{"compound": "reaction Ru(CH2CHCHCH2)(PhEt)* → Ru(CH2CHCHCH)(PhEt)* + H* on Ru(10-15) precovered with 1.2 PhEt per nm²", "system": "1.69 nm² cell, PhEt: ethylbenzene", "method": "optB88-vdW//rev-vdW-DF2", "remark": "the same calculation in rev-vdW-DF2 missed its lab check on clean surfaces' barriers", "transition-state level on the energy profile, with the gas-phase reactant as zero [eV]": -4.34}
{"compound": "CH4 on the 0.25 ML fcc-O (2×2) precovered Pt(111) surface", "system": "molecularly adsorbed at 0.94 per nm²", "method": "vdW-DF2", "remark": "not checked against measurements", "adsorption energy, negative when adsorption is favourable [eV]": -0.18}
{"compound": "alpha-quartz SiO2", "system": "complex of a C-on-O substitution and a vacant O site, spin state with total moment 2 μB for defect charge 0 and 1 μB for defect charge -1", "method": "DD-r²SCAN", "remark": "the spin is unsure; such values missed their lab check", "lattice relaxation energy in charge state 0, starting from the relaxed structure of charge state -1 [eV]": 1.24, "S (q = 0, from the q = -1 geometry)": 19, "ħω_eff, charge state q = 0, along the 0/-1 configuration coordinate [meV]": 55, "lattice relaxation energy in charge state -1, starting from the relaxed structure of charge state 0 [eV]": 1.25, "S (q = -1, from the q = 0 geometry)": 18, "ħω_eff, charge state q = -1, along the 0/-1 configuration coordinate [meV]": 59}
{"compound": "monoclinic P21/c phase of ZrO2 with 3.12 cat.% Sr, a compensating O-vacancy site fraction of 1.56% and an uncompensated one of 1.56%", "system": "stress-free, Zr31SrO62 SQS supercell, one configuration", "method": "DFT-HSE06", "remark": "not checked against measurements", "calculated band gap (counting any defect levels) [eV]": 1.9}